First-principles data

Within r²SCAN, an H atom (neighbours Ga at 1.60 Å (which has 3 O), Zn at 2.03 Å (4 O); nearest O at 2.49 and 2.70 Å) at an O vacancy holding one H (charge +1; as H on metal; the missing O was bonded to 2 In, 1 Ga and 1 Zn; nearest metals Zn at 2.1 Å, Ga at 2.2 Å, In at 2.6 Å, In at 2.7 Å and Ga at 3.3 Å) in low-density a-InGaZnO4 (ρ = 4.75 g/cm³) (remark: such values missed their lab check, which had only other elements; a learned potential made the glass) is found to have a C_Q(²H) of 0.073 MHz and an EFG asymmetry parameter η of 0.12. electron-attachment-induced dissociation of gaseous CuF into Cu⁻ and a neutral fluorine atom was studied in B2GP-PLYP-D3(BJ)//ωB97X-D3(BJ) (remark: not checked against measurements), where its thermochemical threshold at 0 K equals 3.06 eV. the ionization equilibrium HCN ⇌ H⁺ + CN⁻ (aqueous) (ligand, in any protonation state: cyanide) was studied in ωB97M-V/SMD//B3LYP-D4 with 12 explicit outer waters plus a DLPNO-CCSD(T) correction found without them (remark: the method's mean absolute error on like measurements is 1.0 log units), where its pK_a at 25 °C equals 7.8. Within DD-r2SCAN, a vacancy of O in HfO2 (Pca21) (in its lowest form at each charge) (remark: its two charges lie on unlike sites or axes; not checked against measurements) is found to have a (+2/+1) level relative to the valence band maximum of 4.08 eV, a pressure coefficient of the (+2/+1) charge transition level with respect to the valence band edge of -9 meV/GPa and a pressure coefficient of the (+2/+1) transition level relative to the conduction band, as depth below the CBM of 21 meV/GPa. HfCl4 adsorbed on a full inhibitor layer of butanethiol (bound by BuSH → C4H9S* + ½ H2; 5.7 per nm²), less one molecule per cell, on clean (0001) facet of Ru (1.57 nm² periodic slab model) was studied in transition-state theory on optB88-vdW//r2SCAN+rVV10 (remark: not checked against measurements; with estimated vibrations), where its lg(k_des/s⁻¹), molecular desorption, T = 150 °C equals 11.0, its lg(k_des/s⁻¹), molecular desorption, T = 250 °C equals 12.0 and its lg(k_des/s⁻¹), molecular desorption, T = 350 °C equals 12.7. Within r²SCAN, the C-Ge pair (CN–GeAl) in AlN (most favourable atomic arrangement for each defect charge) (remark: not checked against measurements) is found to have a lowest principal value of the elastic dipole tensor for q = -2, E_F = E_VBM (positive = expansive) of 8.0 eV, a second-largest principal value of the elastic dipole tensor P_ij at q = -2 with the Fermi level at the valence band edge (positive sign for expansion) of 20.6 eV and a largest principal value of the elastic dipole tensor in charge state -2 with the Fermi level at the VBM (positive for lattice expansion) of 21.5 eV. The B-Zn pair (BSi–ZnSi) in Si (most favourable atomic arrangement for each defect charge) was studied in DD-r2SCAN (remark: the pair may not be bound), where its lowest principal value of the elastic dipole tensor for q = -2, E_F = E_VBM (positive = expansive) equals -11.0 eV, its second-largest principal value of the elastic dipole tensor P_ij at q = -2 with the Fermi level at the valence band edge (positive sign for expansion) equals -6.8 eV and its largest principal value of the elastic dipole tensor in charge state -2 with the Fermi level at the VBM (positive for lattice expansion) equals -6.8 eV. wurtzite Al0.75Sc0.25N co-doped with Mg (8.33% of cation sites) and Si (8.33% of cation sites) (fully relaxed, single Al28Sc12Si4Mg4N48 SQS) was studied in r²SCAN (remark: not checked against measurements), where its lattice constant a equals 3.233 Å and its c lattice parameter equals 5.001 Å. Within r²SCAN, Rh (Fm-3m, No. 225) (relaxed [100] tensile loading at a fixed hydrostatic pressure of 8 GPa, with the pressurized crystal as the stress and strain reference) (remark: run without spin, though a magnetic state lies lower at the highest stress; past the first instability in r2SCAN) is found to have a strain perpendicular to both the pulling direction and [010] at 12.5% axial extension of -3.1 %, a strain perpendicular to both the pulling direction and [010] at 15% axial extension of -3.7 %, a strain perpendicular to both the pulling direction and [010] at 17.5% axial extension of -4.3 %, a strain perpendicular to both the pulling direction and [010] at 20% axial extension of -4.9 %, a strain perpendicular to both the pulling direction and [010] at 22.5% axial extension of -5.3 % and a strain perpendicular to both the pulling direction and [010] at 25% axial extension of -5.7 %. Within ωB97M-V without VV10//ωB97X-D3(BJ), gaseous MoOCl(OMe) (name: chloro(methoxo)oxomolybdenum) is found to have a permanent dipole moment of 3.70 D. Within DD-PBE0 on HSE06 geometries, the C-Cu pair (C_O–Cu_i) in low quartz (SiO2) (charge +1, spin 1, about C1 symmetry, nucleus: Cu with 1 C at 1.90 Å and 3 O at 2.05 to 2.11 Å, part of the defect, 1.9 Å from the atom with the most spin) (remark: transition-metal guests' couplings missed their lab check; the ground state is unsure; much of the isotropic part may be the PAW potential's error; the orbital term is left out, and may be large) is found to have a copper-63 isotropic hyperfine parameter of 126 MHz. the gas-phase dissociative electron attachment e⁻ + TiCl2(OMe)2 → TiCl(OMe)2⁻ + Cl was studied in PBE0-D3(BJ)//ωB97X-D3(BJ) (remark: not checked against measurements; a ground state's spin is unsure), where its thermochemical threshold at 0 K equals 3.52 eV. Ta on the In site (TaIn) in bixbyite In2O3 (In(C2) site, q = +2) was studied in r²SCAN, where its d(Ta–O) for the 2 closest O atoms equals 1.96 Å, its longitudinal force constant Φ_L(Ta–O) for the 2 O atoms nearest to Ta equals 11.0 eV/Å², its tantalum–oxygen separation for the 3rd to 4th closest neighbouring oxygen atoms equals 1.97 Å, its Ta–O stretching force constant for the 3rd to 4th nearest O atoms equals 10.4 eV/Å², its distance from Ta to each of its 5th through 6th closest O neighbors equals 2.13 Å and its bond-stretching force constant k between Ta and its 5th through 6th closest O atoms equals 2.8 eV/Å². Within PBE0-D3(BJ)//ωB97X-D3(BJ), gaseous CrF⁻ (quintet, anion of: chromium monofluoride) is found to have an E_el(septet) − E_el(quintet) of 0.11 eV. Within scalar-relativistic Hartree-Fock, an isolated pair of neutral Ni and Tc atoms (lowest electronic state found, head-on collision, by centre-of-mass energy) (remark: not checked against measurements) is found to have a turning-point distance for a collision energy of 10 eV of 1.640 Å, a turning-point distance for a collision energy of 30 eV of 1.312 Å, a turning-point distance for a collision energy of 100 eV of 1.028 Å, a turning-point distance for a collision energy of 300 eV of 0.807 Å, a turning-point distance for a collision energy of 1000 eV of 0.603 Å and a turning-point distance for a collision energy of 3000 eV of 0.4269 Å. Within RPBE ΔSCF on r2SCAN+rVV10 geometries, an N atom (bonded to C and N, and to Cu of the surface) of intact adsorbed 1,2,4-triazole on bare Cu(111) (coverage 1.14 per nm²) (remark: not checked against measurements) is found to have a core-level N 1s binding-energy shift (relative to N bonded to C and N in gaseous triazole, after adding the adsorbate-free surface's work function) of -0.89 eV.